DFT results

Calculations on Mg replacing Zn near the interface of an amorphous Al2O3 layer on amorphous InGaZn4O7 (distance from interface 1 into the amorphous InGaZn4O7: 2.4 Å) with TASK (remark: one site in one model; shallow levels aren't counted) yield a thermodynamically stable charge state for all Fermi levels in the gap of amorphous InGaZn4O7 of 0.00 e.
With HSE06, we obtain for Mg replacing Zn near the interface of an amorphous HfO2 layer on amorphous InGaZn4O7 (distance from interface 1 into the amorphous InGaZn4O7: 2.3 Å) (remark: one site in one model; shallow levels aren't counted) a thermodynamically stable charge state for all Fermi levels in the gap of amorphous InGaZn4O7 of 0.00 e.